Calculations on a CaCo₂P₂(100) slab [I4/mmm, tetragonal] (3.9 Å slab) with revPBE yield a theoretical band gap of 0.00 eV.
With HSE03, we obtain for a sheet of V2Cl2FBr3 a theoretical band gap of 2.23 eV.
With DFT (PBE), we obtain for an ordered MgS₀.₅Te₀.₅(010) slab [Cm, monoclinic] (10.8 Å slab) a theoretical band gap of 2.30 eV.
Calculations on the (11-20) surface of LiCuHBr [R3m] (5.6 Å film) with DFT (PBE) yield a theoretical band gap of 2.38 eV.
Calculations on a β-silicon nitride(0001) slab [P6₃/m, hexagonal] (4.4 Å slab) with HSE06@PBE yield a theoretical band gap of 2.55 eV. In experiments on bulk Si3N4 (amorphous), the band gap is 5.0 eV (stoichiometric).
With PBE0@PBE, we obtain for a 2D sheet of Al₆Se₅S a theoretical band gap of 3.45 eV.
With RPBE, we obtain for the (110) surface of ScVAl2 [Pmmm] (9.1 Å film) a theoretical band gap of 0.00 eV.
Calculations on the (0001) surface of Ga3NO3 [P63/m] (7.8 Å film) with HSE06@PBE yield a theoretical band gap of 2.06 eV.